reaction Al(C2H5)(hfac)* → Al(hfac)* + C2H5* on Al-terminated θ-CuAl2(001), hfac: hexafluoroacetylacetonate | r2SCAN+rVV10//rev-vdW-DF2 (remark: the same calculation in rev-vdW-DF2 missed its lab check) | Ea from the adsorbed reactant: 1.29 eV
SiH2F2* → SiHF2* + H* on the Ni/Si-terminated NiSi(010) surface (lattice parameters b < a < c) | rev-vdW-DF2 (remark: this method missed its lab check) | Ea from the adsorbed reactant: 0.15 eV | apparent activation energy relative to the gas-phase reactant: -0.67 eV
decomposition of surface-bound CH3C(C)OH to surface-bound CH2C(C)OH and hydrogen adatom on Rh(211) | RPBE//rev-vdW-DF2 | Ea from the adsorbed reactant: 0.58 eV
dissociation of star-shaped C4* into CCC* and C* on Si-terminated TaSi2(10-12), star-C4: three bare carbon atoms around a fourth | r2SCAN+rVV10//rev-vdW-DF2 (remark: the same calculation in rev-vdW-DF2 missed its lab check; the surface itself rearranges) | Ea from the adsorbed reactant: 0.98 eV
reaction cod* → cyclo[CH2CH2CHCHCH2CHCHCH]* + H* on Cu(111), cod: 1,5-cyclooctadiene | RPBE//rev-vdW-DF2 (remark: the reactant is unbound in this method, so this means little) | Ea from the adsorbed reactant: 1.26 eV
the reaction BH3* → BH2* + H* on Mo(110) precovered with 6.2 Br per nm², 1.12 nm² cell | rev-vdW-DF2 (remark: this method missed its lab check on clean surfaces' barriers) | Ea from the adsorbed reactant: 0.15 eV | transition-state energy relative to the separately adsorbed products: 0.43 eV | change in apparent activation energy relative to the clean surface, both measured from the gas phase: 0.41 eV
Ru(cyclo-CCH2CH2CHCHCH2CH2CH)(CH2CHCH2)2* → Ru(CH2CHCH2)2* + cyclo-CCH2CH2CHCHCH2CH2CH* on Ru(0001) | RPBE//rev-vdW-DF2 (remark: the barrier may be far too high, as the path may not begin at the reactant's lowest pose) | Ea from the adsorbed reactant: 0.80 eV
decomposition of surface-bound CH3NC to surface-bound CH2NC and hydrogen adatom on Ir(111) | r2SCAN+rVV10//rev-vdW-DF2 (remark: the same calculation in rev-vdW-DF2 missed its lab check) | Ea from the adsorbed reactant: 0.71 eV